Computed values

CsCl-type CoSi, Co-site Zn (Zn_Co), x_Zn = 12.5% by mTASK => density of states within about 0.4 eV of the Fermi level 0.468 states/eV per atom, spin polarisation near the Fermi level -55.93 %, net spin moment of the cell 3.668 μB, largest spin moment on one atom 0.709 μB
tetragonal Nb5Mn4Ru(110) slab [P4/mmm], t_film = 8.6 Å by hybrid DFT (HSE06) (remark: doubtful: it includes the strain energy of another functional's geometry) => surface energy 3.05 J/m2
orthorhombic BaAl2S4 [Cccm] by OFR2 => formation energy -1.63 eV/atom
monoclinic Sr6Co2C6P5N [Pm] by DFT-PBEsol => energy of mixing from Sr3CoC3N3 and Sr3CoC3P3 in the P63/m structure 7.946 meV/atom
tetragonal Nb8Ru(101) slab [I4/mmm], t_film = 12.3 Å by r²SCAN+SOC => density of states within about 0.2 eV of the Fermi level 0.917 states/eV per atom
PdSnS4 [P2/m], sheet, 2 layers by HSE06+D3 => calculated smallest direct gap 1.780 eV
monoclinic InGa2Al5As8 [Cm], Al-site Tl (Tl_Al) (site 1 of 5), 1 of 10 replaced by DFT (r2SCAN) => lattice constant a 26.70 Å, lattice constant b 4.073 Å, lattice constant c 7.063 Å, mean distance from the doped site to its 4 nearest neighbours 2.648 Å, change in volume per atom 1.757 %
monoclinic Co5Ni4CuAg2 [Cm] by EAM (force field) (remark: doubtful: the cells may differ in a second way, such as a distortion that only some of them made, so their differences needn't come from the stated change) => energy of mixing from Co5Ni4Cu3 and Co5Ni4Ag3 in the Cm structure 27.05 meV/atom